DFT results

| Crystal | Case | Theory | Remark | Gain of s electrons in the atom's sphere (relative to the same atom without the defect) |
|---|---|---|---|---|
| melt-quenched amorphous InGaZnO4 (quench rate 3 K/ps) | In atom (with a share of the trapped electrons; neighbours O at 2.13, 2.20, 2.23, 2.35 and 2.46 Å; nearest metal Ga at 2.72 Å; 3.21 Å from the defect) at interstitial H (charge -1; as a hydroxyl; nearest metals Ga at 2.6 Å, Ga at 2.6 Å, Zn at 3.1 Å, Zn at 3.1 Å and Zn at 3.2 Å) | DFT (r2SCAN) | a learned potential made the glass; metals trap two of the electrons, and in HSE06 such forms are almost never as stable as charge +1; includes a lasting rearrangement of the glass | 0.10 |